ScNiB2 (Pnma) / Meep, on r2SCAN / wire-grid extinction ratio at 365 nm: 21.2 dB / wire-grid transmittance at 365 nm: 65 %
cubic GaN / G0W0@r2SCAN, with spin-orbit coupling where it matters, averaged at 300 K, over all directions / mean hole mass by G0W0: 0.936 mₑ; vs experiment: GaN (hexagonal, P63mc): hole mass = 0.6 m_e (298 K)
SrCa2CdO4 (R-3m) / r2SCAN / bulk modulus: 116 GPa
calcium-ferrite-type CaGa2O4 (Pnma) / the Bethe-Salpeter equation (on r2SCAN's bands, from G0W0's gap) / computed photon energy of the first bright exciton (counted from G0W0's gap): 5.60 eV
Ca2 F2 O2 (C2/m) / Boltzmann equation in r2SCAN / share of the lattice thermal conductivity that is tunnelling between modes at 300 K by the Boltzmann equation in r2SCAN: 4.34 % / ratio of the best direction's lattice thermal conductivity to the worst's at 300 K by the Boltzmann equation in r2SCAN: 1.27 / lattice thermal conductivity in its worst direction at 300 K by the Boltzmann equation in r2SCAN: 8.25 W/(m K) / mean width of the phonons, as a share of their frequency, at 300 K by the Boltzmann equation in r2SCAN: 1.89 % / mean lattice thermal conductivity in r2SCAN at 300 K: 9.5 W/(m K)
Rh5 Ta1 Ti6(001) surface (Immm) / r2SCAN / work function: 4.37 eV
As5 Fe12 (R32) / r2SCAN+rVV10 (remark: the magnetic order is undecided) / largest atomic moment: 2.97 μB / magnetisation: 1.53 T / size of the spin polarisation at Fermi level: 36 % / lead of parallel spins over the best other order: -2 meV per magnetic atom
Ge1 Ho1 Si1 (Cmcm) / r2SCAN / ratio of the second-greatest to the greatest of the three principal plasma energies: 0.90 / share of sunlight that a flat surface absorbs: 40 % / transmittance of daylight through a film 200 nm thick: 0.00 % / plasmonic quality −ε1/ε2 at 555 nm: 0.09 / reflectance at 555 nm: 49 % / contrast of the reflectance between polarisations at 555 nm: 19 points
Ca5 F1 Ge3 (I4/mcm) / r2SCAN / free path beyond which half of the heat is carried at 300 K by the Boltzmann equation in r2SCAN: 19.2 nm / share of the heat-carrying phonons' scattering that is by four-phonon collisions at 300 K by the Boltzmann equation in r2SCAN: 9.8 %
Zr5Ge3 (P63/mcm) / r2SCAN / volume: 19.9 Å³/atom
Ga1 In1 Mg1 O4 (R3m) / r2SCAN / electronic permittivity by r2SCAN: 3.68
Hf2InC MAX phase / r2SCAN+rVV10 / net moment: 0.00 μB/atom
Ag1 Cu2 P1 S4 (Pmn21) / r2SCAN / density: 4.43 g/cm³ / energy above competing phases: -2 meV/atom / cohesive energy: 3.57 eV/atom
Gd2 O15 W4 (P-1) / r2SCAN+U+rVV10 / volume: 14.3 Å³/atom
CuGaSiSe4 (I-4) / strained cells' stresses (r2SCAN) / longitudinal modulus, as AMSET was given it: 81 GPa
normal spinel MgAl2O4 / r2SCAN / lattice thermal conductivity in its best direction at 300 K by the Boltzmann equation in r2SCAN: 35.72 W/(m K)
Mn1 Ra2 S3 (Pnma), temperature: 300, mass of: Ra, mass: 87.6 / Boltzmann equation in r2SCAN+rVV10, with Ra's mass set to 87.6 (remark: without scattering by spins) / lattice thermal conductivity along b at 300 K by the Boltzmann equation in r2SCAN, with one element's mass changed: 3.62 W/(m K) / lattice thermal conductivity along c at 300 K by the Boltzmann equation in r2SCAN, with one element's mass changed: 2.01 W/(m K)
Ca3 O12 Pb1 Ti4 (Pm) / r2SCAN+rVV10 / bulk modulus: 163 GPa
Be1 Ni3 Sc2(0001) surface (P63/mmc), no spin / r2SCAN / work function: 3.00 eV
naldrettite (Pd2Sb), (150) slab / r2SCAN / work function: 4.68 eV
In5 Ir2 Sc4 (Pbam) / r2SCAN / volume: 20.8 Å³/atom
orthorhombic ZnGeN2(100) surface (Pna21) / r2SCAN / surface energy: 1.83 J/m2
Fe2 La7 Li2 Na1 O16 (Cm), temperature: 300 / Boltzmann equation in r2SCAN / mean width of the phonons, as a share of their frequency, at 300 K by the Boltzmann equation in r2SCAN: 9.20 %
Lu1 Pr1 Se3 (Cmcm) / r2SCAN / lattice thermal conductivity in its best direction at 300 K by the Boltzmann equation in r2SCAN: 2.94 W/(m K)